crystal, system, method, remark, result
adsorbed SiH3OH on the Ru/Si-terminated (110) surface of CsCl-type RuSi, -, rev-vdW-DF2, -, "shortest interfacial Si–Ru bond, adsorbate Si to surface Ru 2.46 Å; shortest interfacial H–Ru bond, adsorbate H to surface Ru 1.67 Å; length of the O–H bond in the adsorbed state 0.97 Å; length of the O–Si bond in the adsorbed state 1.65 Å; maximum Si-H bond length within the adsorbate 1.84 Å"
"SiH2(NMe2)2 adsorbed on Ru(0001), with a quarter layer of O in hcp hollows (2×2)", 0.99 intact molecules per nm², r²SCAN+rVV10, "at best metastable, as a reacted form is lower in r2SCAN+rVV10; a bond of the surface opens", closest bonding distance of adsorbate Si to surface Ru 2.64 Å; closest bonding distance of adsorbate N to surface Ru 2.17 Å; closest bonding distance of adsorbate H to surface Ru 1.69 Å; closest bonding distance of adsorbate Si to surface O 1.65 Å; maximum change in Si–N bond length upon adsorption 0.250 Å; maximum change in Si–H bond length upon adsorption 0.236 Å